Simulation summary

Formula  Space group  Case  Method  Remark  Result
a-GaZnO (Ga:Zn = 1:2)  -  O atom (of those within 4 Å) whose 1s level changes most at an O vacancy holding one H (charge -1; with two electrons trapped on metals)  HSE06 on r2SCAN geometries  such values missed their lab check; a learned potential made the glass; some sites may ionize in a larger cell; some sites include a lasting rearrangement of the glass; most sites are probably less stable than at charge +1  mean magnitude of the ¹⁷O quadrupolar coupling constant C_Q over 23 sites 3.32 MHz; minimum absolute nuclear quadrupole coupling constant C_Q of oxygen-17 among 23 sites 1.30 MHz; largest absolute ¹⁷O NQCC (C_Q) of 23 oxygen sites 5.90 MHz; site-to-site variation in the absolute ¹⁷O quadrupole coupling constant C_Q (1σ, 23 sites) 1.37 MHz; ¹⁷O NMR quadrupolar coupling magnitude abs(C_Q), averaged over the 7 sites with 1 O–Ga and 2 O–Zn bonds each 4.61 MHz; ¹⁷O NMR quadrupolar coupling magnitude abs(C_Q), averaged over the 6 sites with 1 O–Ga and 3 O–Zn bonds each 2.74 MHz
clean (0001)-oriented α-Al₂O₃ slab  -  etch step CH3Cl(g) → CH3 (on 1 O) + Cl (on 1 Al), with the surface's O-Al and O-Al formed (CH3Cl breaking its C-Cl bond), periodic surface cell, 1.37 nm² in area  transition-state theory on r2SCAN+rVV10  not checked against measurements  log10 of the gas-surface reaction rate per open site in s⁻¹ at 1 Torr and 250 °C, gas phase as the initial state -0.9; log10 of the gas-surface reaction rate per open site in s⁻¹ at 1 Torr and 600 °C, gas phase as the initial state 0.1; base-10 logarithm of the forward rate constant in s⁻¹ at 25 °C, with the adsorbed state as the initial state -6.8; base-10 logarithm of the forward rate constant in s⁻¹ at 250 °C, with the adsorbed state as the initial state 1.2; base-10 logarithm of the forward rate constant in s⁻¹ at 600 °C, with the adsorbed state as the initial state 5.5
antipolar o-HfO₂ (Pbca) with 6.25% of cation sites occupied by Sr and 6.25% by W  -  0 GPa, Hf₂₈Sr₂W₂O₆₄ quasirandom supercell, single configuration  r2SCAN+rVV10  not checked against measurements  calculated E_gap (counting any defect levels) 2.66 eV
OH adsorbed on Al/Cu-terminated θ-CuAl₂(101)  -  -  r2SCAN+rVV10//rev-vdW-DF2  the same calculation in rev-vdW-DF2 missed its lab check  formation energy relative to H₂O(g) and H₂(g) -1.37 eV
clean (111) facet of bixbyite-structured Y₂O₃  -  F atom (bonded to 3 Y of the surface) of reacted MoF6 (split into F5Mo (on O and Y) and F (on Y)), areal coverage of 0.52 per square nanometer  HSE06 ΔSCF on r2SCAN+rVV10 geometries  its lab check passed, but had no case like this; other products may be lower  BE(F 1s) relative to E_vac of the surface prior to adsorption (single-line experimental calibration) 688.61 eV
O vacancy near the interface of orthorhombic HfO₂(100) on amorphous SiO₂  -  4.6 Å into the amorphous SiO2 from interface 2, at a site bonded to 2 Si, Fermi level at the VBM of orthorhombic HfO2, against O2 molecules  HSE06  one site in one model; not converged with the cell's size; not checked against measurements  formation energy (q = +2) 0.83 eV
uncoated W₂N(001) in the tetragonal β-Mo₂N structure type  -  ordered monolayer of the amine C8H19N (R-NH2 → RNH2*, R = octyl)  optB88-vdW on rev-vdW-DF2 geometries  this kind of calculation missed its lab check  packing density with the lower energy per molecule (3.64 vs. 5.46) 3.64 molecules/nm²
HfO₂ (amorphous, surface OH: 6.7 nm⁻²)  -  band of the rock of CH3 bonded to Si (mixed with the antisymmetric Si-C stretch of CH3 bonded to Si; bend of OH bonded to two Hf; the 2nd highest in wavenumber of 3 such; 2 modes per cell) at the reacting site after the step O-H* + SiMe3(NMe2) → O-SiMe3* + HNMe2, computational cell 1.2 nm² in area  r2SCAN+rVV10  not checked against measurements; one small patch, and a learned potential made the glass; the product may have lower forms  IR intensity per cell with the field normal to the surface 3.9 km/mol
W  Im3̄m, no. 229  interstitial Ar (Arᵢ) diffusion, at 1 bar Ar, assuming a dilute solution and no compound formation  r2SCAN + harmonic transition-state theory  not checked against measurements; the small cell strains the interstitial, raising its energy; the small cell strains the saddle, raising its energy  base-10 logarithm of the permeability in atoms per meter per second at 100 °C -197.8; base-10 logarithm of the permeability in atoms per meter per second at 400 °C -103.0; base-10 logarithm of the permeability in atoms per meter per second at 800 °C -59.0
HCHO* → HCO* + H* on acac-precovered Ru(0001) (2.5 acac/nm²)  -  1.59 nm² cell, acac: acetylacetonate  harmonic transition-state theory on rev-vdW-DF2  this method missed its lab check on clean surfaces' barriers  log10 of the rate constant of the forward reaction in s⁻¹ at 200 °C 10.4; log10 of the rate constant of the forward reaction in s⁻¹ at 300 °C 10.9; log10 of the rate constant of the forward reaction in s⁻¹ at 400 °C 11.3
a-InZnO (In:Zn = 5:1)  -  In atom (bonded to 5 O at 2.05 to 2.50 Å), quenched sample no. 7, free of defects  LAK on r2SCAN geometries  such values missed their lab check, which had only other elements; a learned potential made the glass  ¹¹⁵In quadrupole coupling C_Q (eQV_zz/h) 193 MHz
Hf₀.₅Zr₀.₅O₂/SiO₂ gate stack on Si(001)  -  Si atom (bonded to 4 O at 1.60 to 1.68 Å; 3.9 Å from the defect's centre; 2.6 Å into the amorphous SiO2 from the SiO2/Hf0.5Zr0.5O2 interface nearest the channel's lower face) at interstitial H (charge +1; 2.8 Å into the amorphous SiO2 from the SiO2/Hf0.5Zr0.5O2 interface nearest the channel's lower face) in a stack  HSE06 ΔSCF  atoms' shifts narrowly missed their lab check; one small model of the interface; the frozen core made Si's shifts 12% too large in test molecules; includes this model's interface dipole  ΔE_B(Si 2p) referenced to the mean E_B inside the Si without the defect 4.90 eV
ordered Hf₀.₅Zr₀.₅O₂  Pc, no. 7  (C_O + La_Hf) complex, polar orthorhombic phase, Hf and Zr in alternate (001) planes, charge 0, spin 1/2, on the O site with 2 Hf and 2 Zr at a mean 2.19 Å, about C1 symmetry, nucleus: Zr with 6 O at 2.05 to 2.18 Å and 1 C at 2.59 Å, 2.59 Å from the atom with the most spin  HSE06  this charge is never the stable one; the isotropic part is numerically unsure by about 3 MHz; the isotropic part lacks core polarization  ⁹¹Zr hyperfine interaction tensor eigenvalue closest to zero -25.8 MHz; zirconium-91 principal hyperfine coupling (intermediate in magnitude) -28.8 MHz; ⁹¹Zr hyperfine interaction tensor eigenvalue of greatest magnitude -53.9 MHz
reaction Sc(acac)3* → Sc(CH3C(O)CHC(CH2)O)(acac)2* + H* on Sc/Si-terminated ScSi(010) (axes c < a < b)  -  acac: acetylacetonate  RPBE//rev-vdW-DF2  this method puts whole depositions too far uphill  reaction energy with each species adsorbed separately -0.27 eV
rutile SnO₂  P4₂/mnm, no. 136  Brᵢ center, minimum-energy geometry along the jump path  r2SCAN  a rival form or path lies close; not checked against measurements  trace of the relaxation volume tensor for q = +1, E_F at the VBM 21.4 Å3; relaxation volume for q = +1, E_F at the CBM 30.0 Å3
pristine TiN(100)  -  B atom (bonded to 3 C, and to N of the surface) of intact adsorbed BMe3, areal coverage of 0.86 per square nanometer  r2SCAN ΔSCF on r2SCAN+rVV10 geometries  not checked against measurements  initial-state part of the B 1s shift (relative to B bonded to 3 C in gaseous BMe3, after adding the adsorbate-free surface's work function) -0.09 eV
elementary step Co(CH₂CHCH₂)(CO)₃* → Co(CH₂CHCH)(CO)₃* + H* on CoSi(100) (Co/Si termination, CO precoverage 3.8 nm⁻²)  -  slab area 1.56 × 10⁻¹⁴ cm² per cell  harmonic transition-state theory on r2SCAN+rVV10//rev-vdW-DF2  the same calculation in rev-vdW-DF2 missed its lab check on clean surfaces' barriers; the slab's lower magnetic state isn't used  log10 of the rate constant of the forward reaction in s⁻¹ at 200 °C 1.4; log10 of the rate constant of the forward reaction in s⁻¹ at 300 °C 3.4; log10 of the rate constant of the forward reaction in s⁻¹ at 400 °C 4.8; log₁₀(k_−1/s⁻¹), reverse step, per site with θ = 1 for each reacting adsorbate, T = 300 °C 0.0; log10 γ (reaction probability per gas-phase collision with the surface, no blocking by the layer, 300 °C) 0.0
polar orthorhombic (Pca21) Hf0.5Zr0.5O2 with Gd on 6.25% of the cation sites, Si on 3.12% of the cation sites and compensating vacancies on 1.56% of the O sites  -  stress-free, one quasi-random Zr15Hf14Gd2SiO63 cell  HSE06  -  mean static relative permittivity at constant strain 23.6; static dielectric constant along the long a axis at fixed strain 19.9; low-frequency dielectric constant along [010], clamped cell 25.1; static dielectric constant along the polar c axis at fixed strain 25.8
aqueous conversion of [Fe(C2H8N2)(OH)(H2O)3]⁺ (distorted octahedral, quintet, ligand bound by 2 amine N) to [Fe(C2H8N2)(OH)(H2O)2]⁺ (trigonal bipyramidal, quintet, ligand bound by 2 amine N)  -  balanced by liquid water; ligand, in any protonation state: ethylenediamine  ωB97M-V/SMD//B3LYP-D4 with no outer waters  not checked against measurements  ΔG° at 25 °C -4.5 kJ mol⁻¹
an adlayer of atomic Si on Ir(100)  -  1.19 nm² cell  rev-vdW-DF2  -  work function of the adsorbate-covered surface at 0.8 per nm² 5.65 eV; q_Bader per adsorbate (average, 0.8 nm⁻²) 0.86 e; work function of the adsorbate-covered surface at 2.5 per nm² 5.38 eV; q_Bader per adsorbate (average, 2.5 nm⁻²) 0.86 e; work function of the adsorbate-covered surface at 5.0 per nm² 5.00 eV; q_Bader per adsorbate (average, 5.0 nm⁻²) 0.89 e
a-GaZnO (Ga:Zn = 5:1)  -  H atom (of a hydroxyl; nearest O at 1.089 and 1.32 Å; its O has Ga at 1.82 Å (which has 4 O), Ga at 1.85 Å (4 O)) at an O vacancy with two H 2.7 and 4.2 Å away (charge +2; as one H on metal and a hydroxyl; the missing O was bonded to 3 Ga; the metals nearest to the vacant site are Ga at 2.0 Å, Ga at 2.1 Å, Ga at 2.4 Å, Ga at 2.8 Å and Ga at 3.4 Å)  LAK on r2SCAN geometries  such values missed their lab check, which had only other elements; a learned potential made the glass  ²H quadrupolar coupling constant (C_Q) 0.070 MHz; η (EFG) 0.36
pristine Ta(110)  -  surface Ta atom (bonded to 10 Ta, and to Cl of the adsorbate; 0.1 Å above the adsorbate-free surface's top heavy atom; one of 3 alike) beside the adsorbed product of the step SiH2Cl2 → SiH2Cl* + Cl*, areal coverage of 0.81 per square nanometer  PBEsol ΔSCF on r2SCAN+rVV10 geometries  its lab check passed, but had no case like this; the product may have lower forms  binding energy of the Ta 4f7/2 photoemission line (zero at the Fermi level, calibrated using one measured line) 22.09 eV; XPS chemical shift of Ta 4f7/2 from the substrate component 0.53 eV
α-cristobalite SiO2(101) with 4.9 single silanols per nm²  -  band of the C-H stretch of CH bonded to two C and Ru (5 modes per cell) at the reacting site after the step O-H* + RuCpEt(CO)2 → O-Ru(C5H5)(CO)2* + C2H6, 1.6 nm² cell  r2SCAN+rVV10  such values missed their lab check in r2SCAN+rVV10; the product may have lower forms  harmonic vibrational frequency (intensity-weighted average) 3241 cm^-1; Morse estimate of the anharmonic vibrational wave number 3118 cm^-1; harmonic wavenumber after deuteration (H → D) 2409 cm^-1
a-In–Ga–Zn–O with cation ratio In:Ga:Zn = 1:3:2  -  O atom (bonded to 1 In and 2 Ga; 3.74 Å from the defect) (the lower in coupling of 2 such) at interstitial H (charge +1; as a hydroxyl; nearest metals Ga at 2.4 Å, In at 2.5 Å, In at 2.5 Å, Zn at 2.7 Å and Ga at 2.9 Å)  LAK on r2SCAN geometries  such values missed their lab check; a learned potential made the glass  C_Q(¹⁷O) 3.93 MHz
lithium and yttrium co-doped zinc blende ZnO, 4.17 at.% Li and 4.17 at.% Y on the cation sublattice  -  0 GPa, Zn₄₄Li₂Y₂O₄₈ quasirandom supercell, single configuration  HSE06 on r2SCAN+rVV10 geometries  this method missed its lab check  calculated E_gap (counting any defect levels) 2.40 eV
the reaction CH3C(CH)CH3* → CH3CCH3* + CH* on Mo/Si-terminated tetragonal MoSi2(110)  -  -  harmonic transition-state theory on RPBE//rev-vdW-DF2  the barrier may be too low, as DFT didn't follow the whole path  log10 of the rate constant of the forward reaction in s⁻¹ at 200 °C 8.3; log10 of the rate constant of the forward reaction in s⁻¹ at 300 °C 9.3; log10 of the rate constant of the forward reaction in s⁻¹ at 400 °C 10.0; log₁₀(k_−1/s⁻¹), reverse step, per site with θ = 1 for each reacting adsorbate, T = 300 °C 4.9
O vacancy next to 2 substitutional N on 2 neighboring O sites, near the interface of amorphous HfO₂ on amorphous In₂O₃  -  in the amorphous HfO₂, 2.0 Å away from interface 1  HSE06  one site in one model; this method missed its lab check  isotropic N-14 hyperfine coupling constant of the atom with the largest spin density, charge state +5 14.7 MHz
amorphous In-Ga-Zn oxide (In:Ga:Zn = 2:3:1)  -  O atom (bonded to 3 In and 1 Zn; 2.65 Å from the defect) at an O vacancy holding one H (charge -1; as H on metal; the missing O was bonded to 3 In and 1 Ga; nearest metals Ga at 2.0 Å, In at 2.3 Å, In at 2.3 Å, In at 2.4 Å and Ga at 2.8 Å)  LAK on r2SCAN geometries  such values missed their lab check; a learned potential made the glass; it may ionize in a larger cell; metals trap two of the electrons, and in HSE06 such forms are almost never as stable as charge +1; includes a lasting rearrangement of the glass  C_Q(¹⁷O) -3.61 MHz
wurtzite AlN  P63mc  O on N's site next to Zr on Al's site, charge -1, spin 1/2, about Cs symmetry  PBEsol on HSE06 geometries  -  total spin-up minus spin-down population of the Al atoms 0.29 electrons; total spin-up minus spin-down population of the N atoms 0.24 electrons; total spin-up minus spin-down population of the O atoms 0.01 electrons; total spin-up minus spin-down population of the Zr atoms 0.46 electrons
monoclinic Ga₂O₃  -  (N_O + Gaᵢ) complex, charge +1, spin 1/2, on the O site with 3 Ga at a mean 1.87 Å, about Cs symmetry, nucleus: Ga with 4 O at 1.85 to 2.14 Å and 1 Ga at 2.52 Å, part of the defect, 2.52 Å from the atom with the most spin  HSE06  this charge is never the stable one; the isotropic part lacks core polarization  A_iso(⁶⁹Ga) 1182 MHz; b(⁶⁹Ga) (axial hf term, A∥ = a + 2b) 55.2 MHz
MoN  Pnma  He migration by the interstitial mechanism, in the slowest direction, along [001]  r2SCAN+rVV10 + harmonic transition-state theory on rescaled r2SCAN geometries and vibrations  not checked against measurements; most of the impurity would be trapped at vacancies, so a measured diffusivity would be lower  common logarithm of the diffusion constant in m² s⁻¹ at 100 °C -29.5; common logarithm of the diffusion constant in m² s⁻¹ at 400 °C -19.0; common logarithm of the diffusion constant in m² s⁻¹ at 800 °C -14.2; diffusion activation energy Q (from the slope of the Arrhenius plot at 400 °C) 1.74 eV; log10 D_0 (D_0 in m²/s, T = 400 °C) -6.0
IrO₂  P4₂/mnm, no. 136  interstitial Ar (Arᵢ) diffusion, highest saddle point for 3D diffusion, Ar coordinated by 3 Ir and 6 O, host Ir displaced from lattice sites  r2SCAN  -  lower local-mode energy ħω_⊥ of argon transverse to the path (frozen host) 42 meV; vibrational quantum of Ar for the higher of two modes orthogonal to the reaction coordinate (rigid host) 56 meV